{"formula": "amorphous SiO2 with 4.1 OH per nm²", "case": "etch step (*O)3Si(OH) + HCl(g) → (*O)3SiCl + H2O(g) (HCl replacing OH), at a site where one Si atom starts bonded to O at 1.60, O at 1.63, O at 1.64, O at 1.64 Å, 1.45 nm² cell", "xc": "r2SCAN+rVV10", "remark": "not checked against measurements; one patch of a glass that a learned potential made; one site of one small amorphous model; the surface is metastable, as it has a lower form", "initial-state adsorption energy E_ads (negative values indicate binding) [eV]": -0.39, "energy of the separated products relative to the separated reactants [eV]": 0.25, "ΔE_rxn (separated reactants → separated products, most favourable site found) [eV]": 0.19, "energy of the adsorbed products relative to the separated reactants, before desorption [eV]": 0.00, "E_des of the gaseous product [eV]": 0.24}
{"formula": "amorphous In-Ga-Zn oxide (In:Ga:Zn = 1:1:4)", "case": "Ga atom (neighbours O at 1.86, 1.86 and 1.87 Å; H at 1.53 Å; nearest metal Zn at 2.88 Å; 1.53 Å from the defect) at interstitial H (charge -1; as H on metal; nearest metals Ga at 1.5 Å, Ga at 2.3 Å, Zn at 2.5 Å, Zn at 3.0 Å and Ga at 3.1 Å)", "xc": "HSE06 ΔSCF on r2SCAN geometries", "remark": "not checked against measurements; a learned potential made the glass; usually not the lowest form at this charge; without the cell's charged background, about 0.2 eV higher per unit of positive charge", "Ga 2p core-level binding energy shift relative to the Ga average in the defect-free film [eV]": -0.40}